Calculated properties

When lead(II) zirconate (PbZrO3) [Imma, no. 74] is calculated with r²SCAN shifted to the HSE06 gap + spin-orbit coupling, the refractive index in the long-wavelength limit is 2.41, the ε_∞ is 5.83, the index of refraction at 589 nm is 2.53, the static electronic birefringence is 0.025, the birefringence value (Δn) at λ = 589 nm is 0.039 and the Abbe number V_d is 16. When PbZrO3 (Pbam) is measured, the refractive index is 2.2 (at 589 nm, greatest principal value) and the electronic permittivity is 4.8.